First-principles data

Compound, System, Theory, Remark, Result
W(CO)6 adsorbed on bare anatase TiO2(101), "coverage 0.86 per nm², intact", r²SCAN+rVV10, not checked against measurements, adsorption energy E_ads (negative = exothermic) -0.89 eV
amorphous SiO2 with 4.1 OH per nm², "reaction O-H* + CoCp2 → O-Co(C5H5)* + CpH (CoCp2 = bis(cyclopentadienyl)cobalt) at a full inhibitor layer of (dimethylamino)trimethylsilane (bound by SiMe3(NMe2) + H* → SiC3H9* + C2H7N; 2.8 per nm²), 1.45 nm² cell", HSE06-D3(BJ)//r²SCAN+rVV10, "not checked against measurements; a higher saddle may lie on the way; from a constrained structure, not a true saddle; one patch of a glass that a learned potential made; the slab has a lower form", "transition-state energy relative to the separated reactants 2.84 eV; activation energy from the adsorbed state 3.37 eV; ΔE‡ shift of the TS level by the inhibitor (inhibited − uninhibited, best site on each) 2.70 eV"
hexagonal GaN, "interstitial fluorine, charge 0, spin 1/2, about Cs symmetry, nucleus: Ga with 4 N at 1.95 Å, 1.95 Å from the atom with the most spin, mean of 2 alike", DD-PBE0 on HSE06 geometries, this charge is never the stable one, ⁶⁹Ga nuclear quadrupole coupling eQV_zz/h 17.9 MHz; integrated spin magnetization in the atom's Voronoi volume -0.006 electrons
gas-phase reaction SiBrI3 → SiI3 + Br, -, rev-vdW-DF2//PBE0-D3(BJ), not checked against measurements, molar enthalpy of reaction at 298 K 325.7 kJ mol⁻¹